First-principles data

HSE06 gives Cu<sub>Ru</sub> (site 2 of 2) in 6H-barium ruthenium trioxide (#194) (1 in 6) (remark: doubtful: the cells may be in different spin or electronic states, so their differences needn't come from the stated change) a mean density of states in a window of roughly ±0.4 eV centred on E<sub>F</sub> of 0.032 states/eV per atom.
vdW-DF3-opt1 predicts that Pd<sub>6</sub>TiSc (#123) has a mean density of states in a window of roughly ±0.4 eV centred on E<sub>F</sub> of 0.537 states/eV per atom.